Computed values

zeta-Zn$_{13}$Fe, +3% shear strain between [100] and [010] by PBEsol => average DOS within approximately ±0.4 eV of the Fermi level 0.297 states/eV per atom, E(ε) − E(0) 2.591 meV per atom, shear stress τ 1.988 GPa
ordered MnZn$_{0.5}$Hg$_{0.5}$Sb$_2$ [P$\bar{3}$m1] by PBEsol (remark: not the ground state) => average DOS within approximately ±0.4 eV of the Fermi level 0.595 states/eV per atom, spin polarisation near the Fermi level -48.58 %, highest spin moment of any atom 2.643 μB
ordered NbW$_{0.5}$Mo$_{0.5}$Se$_4$ [Pmm2], +1% biaxial strain in the (010) plane by rev-vdW-DF2 => average DOS within approximately ±0.4 eV of the Fermi level 0.563 states/eV per atom, E(ε) − E(0) 2.647 meV per atom, average in-plane normal stress (+ tensile, − compressive) 1.867 GPa
Sn$_4$Ni$_4$CuAg$_7$ [Pm], +2% biaxial strain in the (010) plane by PBE => average DOS within approximately ±0.4 eV of the Fermi level 0.455 states/eV per atom, E(ε) − E(0) 3.919 meV per atom, average in-plane normal stress (+ tensile, − compressive) 1.728 GPa
beta-silver telluride by PW91 (remark: doubtful) => average DOS within approximately ±0.4 eV of the Fermi level 0.082 states/eV per atom
YMn2Ge2C [P4/mmm], spins alternating (110) planes by PBE => average DOS within approximately ±0.4 eV of the Fermi level 0.667 states/eV per atom, highest spin moment of any atom 1.082 μB, energy difference ΔE with respect to the ferromagnetically initialised state -9.70 meV per Mn atom
Hg$_5$CoO$_6$ [P3m1] by PBE => average DOS within approximately ±0.4 eV of the Fermi level 0.268 states/eV per atom, spin polarisation near the Fermi level -72.53 %, highest spin moment of any atom 2.686 μB
RuVS$_4$ [P2$_1$/c], at 5 GPa by WC => average DOS within approximately ±0.4 eV of the Fermi level 0.305 states/eV per atom, spin polarisation near the Fermi level 7.95 %, highest spin moment of any atom 2.169 μB
Ti$_3$O$_5$ (trititanium pentoxide) [C2/m], +1% biaxial strain in the (100) plane, other dimensions held by GFN1-xTB (tight binding) => average DOS within approximately ±0.4 eV of the Fermi level 0.900 states/eV per atom, E(ε) − E(0) 2.749 meV per atom, average in-plane normal stress (+ tensile, − compressive) 3.019 GPa
Mo$_5$ZrN$_6$ [C2/m] by PBEsol => average DOS within approximately ±0.4 eV of the Fermi level 0.388 states/eV per atom
ordered W$_{0.5}$Mo$_{0.5}$Te$_2$ [Pmn2$_1$] by optB88-vdW => average DOS within approximately ±0.4 eV of the Fermi level 0.320 states/eV per atom
GeMn$_2$O$_4$ [Fd$\bar{3}$m] by PBE (remark: not the ground state; doubtful) => average DOS within approximately ±0.4 eV of the Fermi level 0.175 states/eV per atom, spin polarisation near the Fermi level 55.63 %